Computed values

formula, space group, case, method, remark, result, measured
ordered Sn0.125Si0.375Ge0.5, I212121, -, GFN1-xTB (tight binding), -, cell volume per atom 24 Å^3/atom, -
NaAg2SbTe4, I-42m, -, DFT (PBEsol), -, theoretical E_gap 0.2 eV, -
CdSnO3 (cadmium metastannate), R32, +3% biaxial strain in the (0001) plane, DFT (r2SCAN), without LO-TO splitting, maximum zone-center phonon frequency (no LO-TO splitting) 608 cm^-1, -
ordered Zn0.25Cd0.75Te, P-43m, -, DFT (r2SCAN), -, Hill shear modulus 16.54 GPa; Young's modulus (Voigt–Reuss–Hill average) 43.93 GPa; elastic constant C11 56.29 GPa; elastic constant C12 35.81 GPa; elastic constant C44 22.80 GPa, -
zinc-blende Si0.5Ge0.5, -, -, MACE-MPA-0 (machine-learned potential), -, cell volume per atom 22 Å^3/atom, -
ordered Hf0.5Ti0.5GeSi, F222, -, DFT (PBE), -, lowest q = 0 optical phonon frequency ν_opt (minus sign if imaginary) 109.2 cm^-1, -
Ni3Cu3Sn2, Pm, -, revTPSS, -, electronic DOS in a window of about ±0.2 eV centered on the Fermi energy 0.510 states/eV per atom, -
Si4CGe3, Amm2, +1.5% uniaxial strain along [100], PET-OMAD-S (machine-learned potential), -, cell volume per atom 18 Å^3/atom, -
Ag2CuSn, Fm-3m, -, DFT (PBE), without LO-TO splitting, maximum zone-center phonon frequency (no LO-TO splitting) 134 cm^-1, -
Nb5TiC3B3, P3m1, at 7.5 GPa, PET-MAD-S 1.6 (machine-learned potential), -, cell volume per atom 11 Å^3/atom, -
Fe4NiBi2, I4/mcm, -, DFT (PBE), -, cell volume per atom 17 Å^3/atom, -
rock-salt tin selenide, -, -, DFT (PBE), -, polycrystalline longitudinal sound velocity 3.866 km/s; S-wave velocity of the polycrystalline material 2.244 km/s; θD from the mean sound velocity 245.1 K, "SnSe (Pnma): transverse speed of sound = 1250 m/s (ultrasonic pulse echo); SnSe (orthorhombic distorted rock salt, Pnma): Debye temperature = 188 K (300 K); SnSe (α, Pnma): longitudinal speed of sound = 2717 m/s"
L12 PdCu3, Pm-3m, -3% biaxial strain in the (001) plane, MEAM (force field), -, "strain energy per atom 10.64 meV atom⁻¹; average in-plane normal stress (+ tensile, − compressive) -5.053 GPa", -
Ga2O3 (gallium oxide), R-3c, on the lattice of Sc2O3, hybrid DFT (HSE06), -, "theoretical direct gap Eg,dir 2.474 eV", "unstrained Ga2O3 (β, C2/m): smallest direct gap = 4.9 eV (ARPES)"
ScGaP2O8, P-4, -, DFT (PBEsol), -, theoretical E_gap 5.0 eV, -
211 MAX phase Ti2AlC, -, at 3 GPa, PET-OMat-S (machine-learned potential), -, lowest q = 0 optical phonon frequency ν_opt (minus sign if imaginary) 95.15 cm^-1, -
Al2ScN3, P3m1, +4.5% uniaxial strain along [1-100], AM05, doubtful, mh* (harmonic average over directions) 2.407 m_0, -
B3 aluminum phosphide, -, +1.6% biaxial strain in the (110) plane, DFT (PBEsol), -, cell volume per atom 21 Å^3/atom, -
Ba2ZrRuO6, C2/m, -, MACE-MPA-0 (machine-learned potential), -, lowest q = 0 optical phonon frequency ν_opt (minus sign if imaginary) 66.55 cm^-1, -
RuFe3Si4, R3, "+1% biaxial strain in the (0001) plane, other dimensions held", DFT (PBE), doubtful: the gap is so narrow that the bands may be crossed or inverted, theoretical E_gap 0.1 eV, -
BP (boron phosphide), F-43m, on the lattice of BAs, DFT (r2SCAN), -, electron effective mass m* 0.31 m_0, "unstrained BP (zincblende, F-43m): electron mass = 0.67 m_e (300 K)"
InAl3B2N6, Cm, -, DFT (PBEsol), -, average distance from the In site to its 5 nearest neighbors 2.249 Å, -
ordered PdIn1.25Ga0.75, P-43m, -, DFT (LDA), doubtful, electronic DOS in a window of about ±0.4 eV centered on the Fermi energy 0.350 states/eV per atom, -
ordered Ba0.5Sr0.5TiO3, P4/mmm, "+2.4% biaxial strain in the (100) plane, other dimensions held", DFT (PBE), doubtful, mh* (harmonic average over directions) 1.216 m_0; strain energy per atom 15.80 meV atom⁻¹, -